DFT results

formation of the Mn(CO)2⁺/I⁻ ion pair in electron collisions with free MnI(CO)2 molecules | r²SCAN-D4//ωB97X-D3(BJ) (remark: not checked against measurements) | thermochemical threshold at 0 K: 6.79 eV